Mo4IrPt3 (Amm2) / PBEsol / lowest Γ-point phonon frequency excluding acoustic modes (imaginary reported as negative): 103.3 cm-1 / λep: 0.321 / average distance an electron travels between collisions at room temperature: 7.903 nm
Gd3RbNa2S6 (C2/m) / HSE06 / lowest Γ-point phonon frequency excluding acoustic modes (imaginary reported as negative): 73.89 cm-1
MgScPdIn (F-43m) / PBEsol / lowest Γ-point phonon frequency excluding acoustic modes (imaginary reported as negative): 71.86 cm-1 / λep: 0.615 / average distance an electron travels between collisions at room temperature: 4.550 nm
NiAs-type MgTe (P63/mmc) / LDA / lowest Γ-point phonon frequency excluding acoustic modes (imaginary reported as negative): 95.80 cm-1 / average high-frequency dielectric constant: 9.111 / orientationally averaged refractive index in the long-wavelength limit: 3.018 / birefringence (ne − no): 0.036